First-principles data

1. Pt3Ni5 (space group P4/mmm), (110) surface, 9.4 Å film: DFT-r2SCAN DOS near EF (about ±0.2 eV) 0.927 states/eV per atom, near-EF spin polarization -67.50 %, maximum local spin moment 1.130 μ_B
2. Ag2GaAl4 (11-20) (space group R-3m, #166), 4.5 Å film: DFT-PBEsol DOS near EF (about ±0.2 eV) 0.359 states/eV per atom
3. W9NiSi6 (space group C2, #5), neutral Si-on-W antisite (15-fold site), 32-atom cell, from the pure elements: DFT-r2SCAN energy of formation 1.43 eV
4. silicon carbide, P at the Si position in a sheet, 2.78% P: TASK electron affinity χ 2.10 eV
5. Ge3C2 (110) (space group Imm2, #44), 11.4 Å film: DFT-r2SCAN E_vac − E_VBM 4.78 eV
6. SrZn2 (10-10) (space group P63/mmc, #194), 10.0 Å film: DFT-HSE06 (remark: doubtful: it includes the strain energy of another functional's geometry) E_surf 0.51 J m⁻²
7. MnGeS4 (space group C2/m): DFT (LDA) computed E_gap 0.00 eV
8. YZr5Zn6 (space group Immm), (001) surface, 14.1 Å film: HISS computed E_gap 0.00 eV
9. Sc3ZnO (space group Pm-3m, #221), neutral interstitial Ar atom, 40-atom cell: DFT-PBEsol DOS near EF (about ±0.4 eV) 0.519 states/eV per atom
10. GaAl2N3 (space group Cc, #9): DFT-PBEsol volume 10.8 Å³ per atom
11. BaYIn2 (space group P4/mmm), neutral Ba vacancy, 32-atom cell: DFT-r2SCAN DOS near EF (about ±0.4 eV) 0.600 states/eV per atom
12. Nb2V2C3 (space group C2/m, #12): DFT-r2SCAN lattice parameter a 10.39 Å, unit cell dimension b 3.073 Å, lattice constant c 5.218 Å, density 6.736 g/cc, average nearest-neighbor distance 2.057 Å, β (conventional cell) 106.6 deg
13. LaRuCo2 (space group R3m), Ba substituting for La, 1 in 8: DFT-PBEsol ΔE_sub 1.34 eV
14. Cu4CdHgSi2O8 (space group Pm, #6): DFT-PBEsol volume 11.9 Å³ per atom
15. Ba3Cr2O8 (space group R-3m), Sr substituting for Ba (6-fold site), 1 in 6: DFT-PBEsol ΔE_sub 0.23 eV
16. Sr6NbO8 (space group I4/mmm, #139): DFT-r2SCAN lattice parameter a 7.151 Å, lattice constant c 10.10 Å
17. AgAuCu12Ga2 (space group Imm2, #44): DFT-PBEsol average distance from Ag to its 12 nearest neighbors 2.615 Å
18. Ni2In3 (space group P-3m1), Y substituting for In (6-fold site), 1 in 18: OFR2 DOS near EF (about ±0.4 eV) 0.350 states/eV per atom
19. cubic cadmium sulphide (space group F-43m, #216), Sr at the Cd position, 1 in 16: DFT-PBEsol lattice parameter a 5.869 Å, doped-site bond distance d_avg, averaged over the 4 nearest neighbours 2.800 Å, atomic volume change ΔΩ/Ω0 2.295 %
20. TaW4Al6 (space group Amm2, #38): DFT-r2SCAN (remark: doubtful: the cell and its end members may not have kept one structure) Ta5Al6–W5Al6 mixing energy (Cmmm endmembers as reference) -2.286 meV atom⁻¹
21. Sc2MoGa5 (100) (space group I4mm, #107), 15.3 Å film: HSE03 (remark: doubtful: it includes the strain energy of another functional's geometry) E_surf 1.31 J m⁻²
22. HfTiZr2O2 (space group Pm, #6): DFT-PBEsol transverse sound velocity vt of the polycrystalline aggregate 3.370 km/s, Debye temperature from elastic constants 456.9 K
23. CaLaAuZn (space group F-43m), Ag substituting for Au, 1 in 8: mBEEF (remark: doubtful: it includes the strain energy of another functional's geometry) ΔE_sub 1.18 eV
24. RuAl2 (space group I4/mmm), Pd substituting for Al, 25% Pd: MS2 (remark: doubtful) total spin moment ms of the cell 0.000 μ_B, maximum local spin moment 0.000 μ_B